First-principles data

[DFT-PBE] Pb3ZrTi2O9 (space group Pm), +1.6% biaxial strain in the (010) plane (remark: doubtful): effective mass of electrons = 1.27 m0
[DFT (LDA)] MoWS2Se2 (space group P-6m2): effective mass of electrons = 0.49 m0
[DFT (r2SCAN)] PbMg3S4 (space group R3m): effective mass of electrons = 0.82 m0
[DFT-PBEsol] In6AsPO8 (space group P23) (remark: doubtful: the gap is so narrow that the bands may be inverted): effective mass of electrons = 0.15 m0
[DFT-PBE] LiGaF4 (space group R-3m): effective mass of electrons = 0.60 m0
[DFT-PBEsol] GaAlN2 (space group P3m1), +1% biaxial strain in the (0001) plane, other dimensions held: effective mass of electrons = 0.22 m0
[DFT-PBEsol] ferroelectric lithium metatantalate, +1% uniaxial strain along [11-20]: effective mass of electrons = 0.93 m0
[DFT-PBE] InGa3Al2N6 (space group P3m1): effective mass of electrons = 0.19 m0
[PBEsol+D3(BJ)] CdInGaTe4 (space group P222): effective mass of electrons = 0.11 m0
[DFT-PBEsol] Sc2Ga2YN5 (space group I-4m2): effective mass of electrons = 0.81 m0
[DFT (LDA)] PbZnSSe (space group R3m): effective mass of electrons = 0.27 m0
[DFT-PBE] PZT 60/40 (space group R3m), +2.4% biaxial strain in the (0001) plane, other dimensions held: effective mass of electrons = 1.23 m0
[DFT-PBE] wurtzite cadmium(II) telluride: effective mass of electrons = 0.06 m0; vs measured: CdTe (F-43m): electron mass = 0.11 m_e (298 K)
[DFT-PBE] SnHfSiO6 (space group P1): effective mass of electrons = 0.62 m0
[DFT (r2SCAN)] Cd2Al3GaS8 (space group C2), +4.5% biaxial strain in the (010) plane: effective mass of electrons = 0.26 m0
[optB88-vdW] Y3AlN4 (space group Cm): effective mass of electrons = 0.31 m0
[DFT (r2SCAN)] K2TeOF4 (space group Cmcm): effective mass of electrons = 1.60 m0
[TASK] 4H-carborundum, -3% biaxial strain in the (0001) plane: effective mass of electrons = 0.32 m0; vs measured: unstrained SiC (4H, P63mc): electron mass = 0.36 m_e (conductivity)
[DFT-PBEsol] YScAl2O6 (space group Imm2): effective mass of electrons = 1.39 m0
[PBEsol+D3(BJ)] MgAl2SiO6 (space group P-3m1): effective mass of electrons = 0.46 m0
[DFT-PBE] AgYS2 (space group R-3m): effective mass of electrons = 1.16 m0
[DFT (r2SCAN)] titanium orthosilicate (space group F-43m): effective mass of electrons = 3.81 m0
[DFT-PBEsol] dirubidium tungstate (space group Fd-3m): effective mass of electrons = 0.64 m0
[rev-vdW-DF2] SnGeS2 (space group P4/nmm) (remark: doubtful: the gap is so narrow that the bands may be inverted): effective mass of electrons = 0.31 m0
[BLYP] Sn5S7Se3 (space group P3m1): effective mass of electrons = 0.37 m0
[DFT (r2SCAN)] MgZn4O5 (space group R-3m): effective mass of electrons = 0.25 m0
[rVV10] CsRbLi4Br6 (space group C2/m): effective mass of electrons = 0.35 m0
[DFT-PBE] CsAuAgCl3 (space group Ama2), +3.6% biaxial strain in the (001) plane, other dimensions held: effective mass of electrons = 0.99 m0
[DFT (LDA)] 2H-tungsten(IV) telluride: effective mass of electrons = 0.42 m0
[WC] cubic caesium lead bromide, +4.5% shear strain between [110] and [001] (remark: doubtful: the result may have an error that comes from the set-up or the analysis): effective mass of electrons = 0.21 m0
[DFT-PBE] GeSnO3 (space group Amm2): effective mass of electrons = 0.36 m0
[RPBE] cubic trihafnium tetranitride (space group I-43d), +2% biaxial strain in the (111) plane: effective mass of electrons = 0.42 m0